Simulation summary

HSE06 hybrid DFT predicts that Ba incorporated on the Si sublattice in 4H-carborundum (4H polytype, quasi-cubic (k) Si site, charge -2) (remark: from a small supercell, whose images affect the defect strongly) has an on-site force constant of Ba along the softest direction of 17.5 eV/Å², an on-site force constant of Ba along the intermediate principal axis of 17.5 eV/Å² and an on-site spring constant k_max of barium in the direction of greatest stiffness of 20.2 eV/Å².
ωB97M-V//ωB97X-D3(BJ) gives the gas-phase ion-pair formation e⁻ + GaMe2(OEt) → GaMe(OEt)⁺ + CH3⁻ + e⁻ (remark: not checked against measurements) a thermochemical threshold at 0 K of 9.55 eV.
DFT (PBEsol) predicts that rutile TiO2 with 2 Sc for Ti and 1 O vacancy in 8 formula units (lowest arrangement found, (110) film clamped to the lattice of IrO2, space group Imm2, the ideal rutile cell's axes a ≤ b) (remark: not checked against measurements; for one orientation of the dopants; undoped rutile TiO2 comes out much too soft; includes local shifts around the defects) has an average polar shift of Ti in the a direction of 0.074 Å, an average polar shift of Ti in the b direction of 0.074 Å, a mean Ti polar displacement ⟨u_c⟩ of 0.000 Å and an ionic polarisation (point-charge model, formal valences) of 12.5 μC/cm2.
r2SCAN+rVV10 gives pseudomorphic Ta on a WS2 monolayer (3 monolayers) a work function Φ of 4.56 eV, a minimum interatomic distance between the first monolayer and substrate S of 2.47 Å, a first-layer Bader charge per atom of 0.59 e, a magnitude of the topmost atomic layer's Hirshfeld magnetic moment per atom (spin only) of 0.53 μ_B and a top-layer d-band centroid relative to the Fermi energy of 1.21 eV.
transition-state theory on rev-vdW-DF2//r2SCAN+rVV10 gives tetrakis(dimethylamido)hafnium adsorbed on a full inhibitor layer of bis(dimethylamino)dimethylsilane (bound by SiMe2(NMe2)2 + H* → SiC4H12N* + C2H7N; 1.7 per nm²), less one molecule per cell, on non-crystalline HfO2 with 6.7 surface OH groups per square nanometer (1.19 nm² cell) (remark: not checked against measurements; one patch of a glass that a learned potential made; with estimated vibrations) an Arrhenius activation energy of molecular desorption at 250 °C of 1.11 eV, a log10 of the molecular desorption rate constant in s⁻¹ at 150 °C of 5.9, a log10 of the molecular desorption rate constant in s⁻¹ at 250 °C of 8.4 and a log10 of the molecular desorption rate constant in s⁻¹ at 350 °C of 10.1.
rev-vdW-DF2 predicts that the reaction Pt(CH2)(CH3)* → Pt(CH3)* + CH2* on Si-terminated PtSi(011) (axes b < a < c) has a r(Pt···C) of the scissile bond in the transition structure of 2.75 Å, a modulus of the imaginary harmonic frequency of the transition structure on a rigid slab of 176 1/cm, a net QTAIM charge on the adsorbate in the transition state of -1.45 e and a ΔE_ZPE‡ for the forward reaction of -0.02 eV.
B3LYP-D4/C-PCM gives the third transition state in the aqueous cleavage of the Si-O bond of Si(OH)3-OH by water (helped by H3PO4) (3 further explicit waters, etchant at 1 mol/L, associative path; at this point: Si-O breaks) a Si–O distance to the leaving group of 2.201 Å and a magnitude of the imaginary vibrational frequency of 128 1/cm.
scalar-relativistic CCSD(T) predicts that an isolated pair of neutral Sc and Ta atoms (lowest electronic state found, relative to the separate atoms) (remark: not checked against measurements) has an interaction energy ΔE_int at 0.4 Å of 3954.1 eV, an interaction energy ΔE_int at 0.45 Å of 2754.7 eV, an interaction energy ΔE_int at 0.5 Å of 1967.7 eV, an interaction energy ΔE_int at 0.6 Å of 1076.2 eV, an interaction energy ΔE_int at 0.7 Å of 620.8 eV and an interaction energy ΔE_int at 0.8 Å of 364.9 eV.
r2SCAN meta-GGA predicts that Mg at the Σ5 (310)[001] symmetric tilt grain boundary in fcc Cu (substituting on the most open Cu site, one solute atom per 0.81 nm²) (remark: this method missed its lab check) has an E_seg relative to a substitutional site in bulk Cu (negative if bound) of -0.93 eV.
r2SCAN meta-GGA gives an In atom (bonded to 6 O; 3.33 Å from the defect) at an O vacancy holding one H (charge +1; as H on metal; the missing O was bonded to 1 In and 2 Ga; nearest metals Ga at 1.8 Å, In at 2.3 Å, Ga at 2.7 Å, In at 3.6 Å and In at 3.6 Å) in amorphous oxide with a metal composition of In:Ga:Zn = 4:1:1 (remark: such values missed their lab check, which had only other elements; a learned potential made the glass; the sign means little, as η is near 1) a ¹¹⁵In nuclear quadrupole coupling constant (C_Q) of -123 MHz and an EFG asymmetry parameter η of 0.90.
rev-vdW-DF2 predicts that N in place of one Ni atom 3.8 Å below the Si-terminated NiSi2(111) surface (N relaxes off the site) (remark: a whole plane shifted sideways, so it may depend on the slab's size) has a z(N) − z(top atoms of clean surface) of -4.09 Å, an off-center displacement of N of 1.60 Å, a d_min(N–Si) of 1.74 Å, a Bader charge of the nitrogen atom of -2.21 e and a Δr_max (host atoms) of 0.66 Å.
r2SCAN meta-GGA predicts that an O atom (bonded to 2 In and 2 Zn; 3.66 Å from the defect) at interstitial H (charge -1; as H on metal; nearest metals In at 1.9 Å, Zn at 1.9 Å, Zn at 3.0 Å, In at 3.1 Å and In at 3.3 Å) in amorphous oxide with a metal composition of In:Ga:Zn = 5:1:6 (remark: not checked against measurements; a learned potential made the glass; usually not the lowest form at this charge; without the cell's charged background, about 0.2 eV higher per unit of positive charge; with the core hole its sign may differ) has an initial-state O 1s core-level shift (CLS) from the mean O binding energy in the defect-free film of 0.21 eV and an initial-state O 1s core-level binding energy shift relative to the same atom in the defect-free structure of 0.02 eV.
HSE06 hybrid DFT predicts that N on O's site with added H near the interface of amorphous Al2O3 on bixbyite In2O3(001) (7.2 Å into the bixbyite In2O3 from interface 1) (remark: one site in one model; the passivant doesn't stay bonded at the defect; this method missed its lab check) has a Fermi-contact term A_iso for N-14, atom of highest spin density, q = +1 of 26.5 MHz.
optB88-vdW//rev-vdW-DF2 predicts that CCHCHCHCO adsorbed on Ni(111) (remark: the same calculation in rev-vdW-DF2 missed its lab check) has a formation energy taking CH4(g), H2O(g) and H2(g) as reference states of 5.77 eV.
rev-vdW-DF2 gives the elementary step SiHF3* + * → SiF3* + H* on tetragonal MoSi2(112) with Si termination a r(Si···H) of the scissile bond in the transition structure of 1.63 Å, a modulus of the imaginary harmonic frequency of the transition structure on a rigid slab of 134 1/cm, a net QTAIM charge on the adsorbate in the transition state of -0.36 e and a ΔE_ZPE‡ for the forward reaction of -0.08 eV.
LAK on r2SCAN geometries predicts that an O atom (bonded to 1 In, 2 Ga and 1 Zn; 2.74 Å from the defect) at an O vacancy holding two H (charge 0; as two H on metals; the missing O was bonded to 1 In, 1 Ga and 2 Zn; nearest metals Ga at 1.9 Å, Zn at 2.2 Å, In at 2.4 Å, Zn at 2.5 Å and Ga at 3.5 Å) in melt-quenched amorphous InGaZnO4 (quench rate 3 K/ps) (remark: such values missed their lab check; a learned potential made the glass) has an oxygen-17 quadrupolar coupling C_Q of -3.91 MHz.